{"formula": "Sn3Rh3Zr3Li2Na", "sg": "Imm2", "xc": "SG4", "volume [Å3/atom]": 16.8}
{"formula": "SnAu2Ti", "sg": "P4/mmm", "xc": "DFT-r2SCAN", "electrical resistivity at 300 K [micro-ohm cm]": 34.3}